First-principles data

Formula, Symmetry, Method, Volume [Å³/atom]
Cu₇Ge, Immm, r2SCAN, 12